Computed values

compound	system	method	remark	result
H-passivated Si(100)-(2×1), each dimer atom bonded to one H	reaction Si-H* + AlEt3 → Si-AlEt2* + C2H6 (ligand exchange on a hydrogen-ended surface), 1.18 nm² slab cell	transition-state theory on rev-vdW-DF2//r2SCAN+rVV10	not checked against measurements	log10(k/s⁻¹) from the adsorbed state at 100 °C 2.0; log10(k/s⁻¹) from the adsorbed state at 200 °C 4.2; log10(k/s⁻¹) from the adsorbed state at 300 °C 5.7; log10(k/s⁻¹) from the adsorbed state at 400 °C 6.7
α-cristobalite SiO2(101) with 4.9 single silanols per nm²	reaction O-InMe2* + NH3 → O-InMe(NH2)* + CH4 (co-reactant's ligand exchange; following O-H* + InMe3 → O-InMe2* + CH4; the grafted In is bonded to one O and one OH of the surface), 1.63 nm² cell	transition-state theory on r2SCAN+rVV10	this method missed its lab check on barriers	log10(k/s⁻¹) from the adsorbed state at 400 °C 4.7
Si(111)-H surface	reaction H* + H* → H2(g) (recombinative desorption) at two neighbouring top atoms (Ge-H and Ge-H), 1.15 nm² slab cell	transition-state theory on HSE06-D3(BJ)//r2SCAN+rVV10	r2SCAN+rVV10 missed its lab check on barriers	log10 of the rate coefficient for crossing the barrier, in s⁻¹, at 400 °C 0.0; log10 of the rate coefficient for crossing the barrier, in s⁻¹, at 600 °C 3.2; log10 of the rate coefficient for crossing the barrier, in s⁻¹, at 800 °C 5.2; log10 of the rate coefficient for crossing the barrier, in s⁻¹, at 1000 °C 6.6